Computed values

| compound | symmetry | functional | remark | alloy formation enthalpy from the Fm-3m parent compounds TiC and TiSi [meV atom⁻¹] |
|---|---|---|---|---|
| Ti2SiC | P4/mmm, tetragonal | MS-B86bl | doubtful: the cell and its end members may not have kept one structure | 438.6 |